{"compound": "amorphous HfO2 with 6.7 OH per nm²", "system": "reaction O-H* + Si3H8 → O-SiH(SiH3)2* + H2, 1.19 nm² cell, gas at 10 Pa", "method": "transition-state theory on r²SCAN+rVV10", "remark": "this method missed its lab check on sticking probabilities; one patch of a glass that a learned potential made", "log10 of the net rate per site in s⁻¹, ignoring competing reactions (150 °C)": -4.7, "log10 of the net rate per site in s⁻¹, ignoring competing reactions (250 °C)": -4.2, "log10 of the net rate per site in s⁻¹, ignoring competing reactions (350 °C)": -3.8, "log10 of the net rate per site in s⁻¹, ignoring competing reactions (450 °C)": -3.5}